Simulation summary

RPBE//r2SCAN+rVV10 gives the reaction Al* + 3 Hacac(g) → Al vacancy holding 3 H + Al(acac)3(g) at a top Al atom (originally bonded to 3 O) on clean amorphous Al2O3 surface (1.11 nm² cell) (remark: r2SCAN+rVV10 missed its lab check on which materials etch; one patch of a glass that a learned potential made) a net reaction energy per atom removed of -2.62 eV.
r²SCAN gives Bi in place of Cu at a Σ5 symmetric tilt grain boundary in FCC Cu (boundary plane (310), tilt axis [001]) (one Bi atom per 0.20 nm² of boundary, pulled along its normal at 0 K with the lateral lattice held, 40-site bicrystal 3.6 Å across at its narrowest with boundaries 12 Å apart, strain counted from the clean bicrystal's length) a distance between the Cu-Cu neighbours that the load stretches most (at 0% strain) of 2.56 Å and a maximum void radius (center to nearest nucleus) at 0% strain of 2.0 Å.
harmonic transition-state theory on rev-vdW-DF2 predicts that the surface reaction MoI(ads) + H(ads) → Mo(ads) + HI(ads) on Mo(321) (remark: this method missed its lab check on barriers; no saddle, and the path may rise further) has a log10 of the forward rate constant in site⁻¹ s⁻¹ at 200 °C and unit coverages of -13.5, a log10 of the forward rate constant in site⁻¹ s⁻¹ at 300 °C and unit coverages of -8.7 and a log10 of the forward rate constant in site⁻¹ s⁻¹ at 400 °C and unit coverages of -5.3.
B2GP-PLYP-D3(BJ)//ωB97X-D3(BJ) gives dissociative electron capture by gaseous Pt(C2H4)(CO)3 to form the Pt(CO)3⁻ anion and neutral C2H4 (remark: not checked against measurements) a 0 K thermochemical threshold energy of -0.88 eV.